DFT results

r²SCAN+rVV10 predicts that the reaction Ga(py)* + 3 F* → Ga vacancy + GaF3(py)(g) (py = pyridine) at a top Ga atom (originally bonded to 5 F) on five-coordinate site of GaF3(01-12) (2.01 nm² cell) (remark: not checked against measurements) has an energy cost of releasing the etch product from the surface into the gas phase of 5.19 eV.
ωB97M-V//r²SCAN+rVV10 gives the reaction Zr(CH3COO)4* + 4 H* (on O) → Zr vacancy holding 4 H + Zr(CH3COO)4(g) at a top Zr atom (originally bonded to 6 O) on clean (-111)-oriented slab of monoclinic ZrO2 (1.33 nm² cell) (remark: not checked against measurements; a state may be metastable) an energy cost of releasing the etch product from the surface into the gas phase of 5.75 eV.
RPBE//r²SCAN+rVV10 gives the reaction Al(tfac)3* → Al vacancy + Al(tfac)3(g) (tfac = trifluoroacetylacetonate) at a top Al atom (originally bonded to 6 F) on six-coordinate site of α-AlF3(01-12) (1.92 nm² cell) (remark: not checked against measurements; a state may be metastable) an energy cost of releasing the etch product from the surface into the gas phase of -0.49 eV.